NbMoRhAl<sub>5</sub> in Pmm2; MACE-MPA-0 (machine-learned potential); formation energy per atom -0.43 eV atom⁻¹
ZrHfN<sub>2</sub> in Pmmn; r²SCAN; formation energy per atom -2.00 eV atom⁻¹
Li<sub>2</sub>CrOCl<sub>5</sub> in Cm; SCAN (remark: doubtful: it includes the strain energy of another functional's geometry); formation energy per atom -1.53 eV atom⁻¹
Y<sub>2</sub>PdRh in P4/mmm; revTPSS; formation energy per atom -0.80 eV atom⁻¹
Ag<sub>2</sub>CdGeSe<sub>2</sub>Te<sub>2</sub> in Fmm2; PBEsol; formation energy per atom -0.17 eV atom⁻¹
IrSnSe<sub>4</sub> in C2/m; r²SCAN (remark: doubtful: it includes the strain energy of another functional's geometry); formation energy per atom -0.39 eV atom⁻¹
WRuSiGe<sub>3</sub> in Cm; HSE06 (remark: doubtful: it includes the strain energy of another functional's geometry); formation energy per atom -0.05 eV atom⁻¹
ZnCdHgAsI3 in Pm; r²SCAN; formation energy per atom -0.56 eV atom⁻¹
Cd<sub>2</sub>Be<sub>3</sub>S<sub>3</sub>Se<sub>2</sub> in R3m; PET-MAD-S 1.6 (machine-learned potential); formation energy per atom -0.82 eV atom⁻¹
grumiplucite (HgBi<sub>2</sub>S<sub>4</sub>) in C2/m; TPSS (remark: doubtful: it includes the strain energy of another functional's geometry); formation energy per atom -0.33 eV atom⁻¹
Pd<sub>2</sub>NiSn in Fm-3m; AM05 (remark: doubtful: it includes the strain energy of another functional's geometry); formation energy per atom -0.31 eV atom⁻¹
Ba<sub>2</sub>Zn<sub>2</sub>SiGa in P-6m2; r²SCAN; formation energy per atom -0.41 eV atom⁻¹